We ran PET-OMat-S+D3(BJ) (machine-learned potential) on a neutral scandium-on-bismuth antisite (Sc_Bi) in Sc3BiO6 (R3) (relative to the pure elements, supercell of 40 atoms) and found that its E_f is -5.6 eV.

When a neutral vacancy on the barium sublattice (V_Ba) in BaCuF4 (Cmc21) (relative to the pure elements, supercell of 24 atoms) is calculated with r²SCAN (remark: doubtful: it includes the strain energy of another functional's geometry), the E_f is 9.7 eV.

When a neutral vacancy on the gallium sublattice (V_Ga) (site 2 of 6) in Ga3As2Sb (P3m1) (relative to the pure elements, supercell of 36 atoms) is calculated with PBE, the E_f is 1.8 eV.

We ran SevenNet-0 (machine-learned potential) on a neutral vacancy on the zinc sublattice (V_Zn) (site 2 of 2) in CdZnO2 (P3m1) (relative to the pure elements, supercell of 32 atoms) and found that its E_f is 4.9 eV.

When a neutral Be vacancy in Be (P63/mmc) (72-atom cell, from the pure elements) is calculated with PBEsol (remark: doubtful), the E_f is 1.0 eV. In the lab, Be (hcp, P63/mmc) shows a vacancy formation energy of 0.86 eV.

We ran r²SCAN+rVV10 on a neutral molybdenum-on-tungsten antisite (Mo_W) (site 1 of 3) in W3MoGeSi7 (Cm) (relative to the pure elements, supercell of 36 atoms) (remark: doubtful: it includes the strain energy of another functional's geometry) and found that its E_f is -0.5 eV.

When a neutral vacancy on the sulfur sublattice (V_S) in zinc sulphide (I-4m2) (-1.2% biaxial (001) strain, 32-atom supercell, S-rich conditions) is calculated with r²SCAN (remark: doubtful: it includes the strain energy of another functional's geometry), the E_f is 4.4 eV.

When a neutral cadmium-on-zinc antisite (Cd_Zn) (site 2 of 2) in CdZnS2 (P3m1) (relative to the pure elements, supercell of 32 atoms) is calculated with vdW-DF-cx, the E_f is 0.2 eV.